{"formula": "HfWCN", "sg": "#156", "xc": "r2SCAN", "formation energy [eV/atom]": -0.69}
{"formula": "TiAgPt2", "sg": "#187", "xc": "vdW-DF2", "remark": "doubtful: it includes the strain energy of another functional's geometry", "formation energy [eV/atom]": -0.27}
{"formula": "Ti2NbRu3", "sg": "#123", "xc": "PBE", "formation energy [eV/atom]": -0.55}
{"formula": "ScInN2", "sg": "#129", "xc": "vdW-DF", "remark": "doubtful: it includes the strain energy of another functional's geometry", "formation energy [eV/atom]": -0.94}
{"formula": "YLiGe", "sg": "P63mc", "xc": "PET-OMat-S (machine-learned potential)", "formation energy [eV/atom]": -0.72}
{"formula": "Li2CuPb", "sg": "F-43m", "xc": "PET-OMat-S (machine-learned potential)", "formation energy [eV/atom]": -0.21}
{"formula": "LiBGeO4", "sg": "I-4", "xc": "WC", "formation energy [eV/atom]": -2.21}
{"formula": "MoPt", "sg": "#51", "xc": "PBEsol", "formation energy [eV/atom]": -0.36}
{"formula": "AgIn3", "sg": "P-3m1", "xc": "PBE+D3(BJ)", "formation energy [eV/atom]": 0.04}
{"formula": "LaB6", "sg": "#221", "xc": "LDA", "formation energy [eV/atom]": -0.54, "experimental value": "formation enthalpy -400 kJ/mol (cubic hexaboride)"}
{"formula": "LiGaO2", "sg": "I41/amd", "xc": "MACE-MPA-0 (machine-learned potential)", "formation energy [eV/atom]": -2.08}
{"formula": "SnZrSe4", "sg": "#82", "xc": "PET-OMAD-S (machine-learned potential)", "formation energy [eV/atom]": -0.58}
{"formula": "Al3PAs2", "sg": "#119", "xc": "LDA", "formation energy [eV/atom]": -0.51}
{"formula": "TiAlN", "sg": "#119", "xc": "r2SCAN+SOC", "remark": "doubtful: it includes the strain energy of another functional's geometry", "formation energy [eV/atom]": -0.86}
{"formula": "TiSiO4", "sg": "#119", "xc": "r2SCAN", "formation energy [eV/atom]": -3.13}
{"formula": "InAl3P4", "sg": "#115", "xc": "PBEsol", "formation energy [eV/atom]": -0.47}
{"formula": "NbWAlC", "sg": "#186", "xc": "WC", "formation energy [eV/atom]": -0.34}
{"formula": "PdSiGe", "sg": "#119", "xc": "rVV10", "formation energy [eV/atom]": 0.11}
{"formula": "NbRe2", "sg": "#164", "xc": "PBE", "remark": "doubtful: it includes the strain energy of another functional's geometry", "formation energy [eV/atom]": 0.01}
{"formula": "wurtzite SiGe", "sg": "#186", "xc": "LDA", "formation energy [eV/atom]": 0.03}
{"formula": "RbSe2", "sg": "I4/mmm", "xc": "PBEsol", "formation energy [eV/atom]": -0.48}
{"formula": "half-Heusler NbFeSb", "xc": "PET-OMat-S+D3(BJ) (machine-learned potential)", "formation energy [eV/atom]": -0.37}
{"formula": "Heusler TiRu2Al", "xc": "PBEsol", "formation energy [eV/atom]": -0.74}
{"formula": "InBP2", "sg": "#115", "xc": "r2SCAN", "formation energy [eV/atom]": -0.03}